| formula | method | most stable charge state for EF at midgap [e] | q_max (stable charge states) [e] | stable charge state, min. [e] |
|---|---|---|---|---|
| extra W atom at an in-layer interstitial site of free-standing ML 2H-WSe2 at 2% compressive biaxial strain | HSE06 | 0.00 | 1 | 0.00 |